Computed values

DFT (r2SCAN) run on Zn3S2Se [I-4m2], -1% biaxial strain in the (001) plane finished: strain normal to the (001) plane = 1.143 %